Task: estimate the HSE06 result for ordered K0.5Na0.5CuTe0.75Se0.25 in Cm, #8.
Answer: volume 25.6 Å³/atom

Task: estimate the vdW-DF result for the potassium mercury selenide K2HgSe in Fm-3m, #225.
Answer: lowest optical phonon at the zone centre (negative if imaginary) 60.64 cm⁻¹

Q: What does HSE06 give for Ga2SeSTe in Cc, #9?
A: The calculated smallest direct gap is 2.832 eV.

Q: What does r²SCAN+rVV10 give for the Ta-Ni-Al compound TaNi2Al in Fm-3m, #225 ((001) in-plane biaxial strain of -0.5%)?
A: The density of states within about 0.2 eV of the Fermi level is 0.540 states/eV per atom, the mean Fermi velocity is 3.853 10⁵ m/s, the energy relative to the unstrained cell is 0.287 meV/atom and the mean in-plane stress, positive in tension is -0.781 GPa.

Q: What does r2SCAN give for ordered CoPt4Zn0.5Cd0.5 in I4/mmm, #139 (under 15 GPa)?
A: The lowest optical phonon at the zone centre (negative if imaginary) is 12.61 cm⁻¹.

Task: estimate the r2SCAN result for the Rh-Ag-Sn compound Rh2AgSn in Fm-3m, #225.
Answer: electron-phonon coupling constant λ 0.109 and electrons' mean free path at 300 K 32.78 nm

Task: estimate the rVV10 result for SnSTe in P-6m2.
Answer: energy of formation -0.08 eV/atom

Task: estimate the PET-OMat-S (machine-learned potential) result for ordered PtTeSe0.5S0.5 in Pm, #6.
Answer: lowest optical phonon at the zone centre (negative if imaginary) 83.05 cm⁻¹

Task: estimate the r2SCAN result for the W-Fe compound W3Fe5 in P4/mmm, #123.
Answer: energy of formation 0.15 eV/atom

Task: estimate the r²SCAN+D3(BJ) result for SrMgS2O8 in R-3, #148 (constrained to the BaMgS2O8 lattice).
Answer: calculated smallest direct gap 6.723 eV

Q: What does HSE06 give for hafnon (hafnium orthosilicate) ((100) in-plane biaxial strain of -1%)?
A: The calculated band gap is 7.24 eV.
Experimentally, unstrained HfSiO4 (amorphous) has a band gap of 6.0 eV.

Q: What does r2SCAN give for V2SiO5 in I41/amd (-4.5% uniaxial strain along [001], other dimensions held)?
A: The largest spin moment on one atom is 1.657 μB and the uniaxial stress, positive in tension is -12.26 GPa.